{"formula": "wurtzite-derived Mg2SbN3", "xc": "r²SCANh", "calculated band gap [eV]": 2.71}
{"formula": "CuAsTe", "sg": "P-3m1", "xc": "r²SCAN", "calculated band gap [eV]": 0.00}